1. V9Te2Se6 (P1): PBEsol mean interatomic distance between tellurium and its 5 nearest neighbouring atoms 2.660 angstrom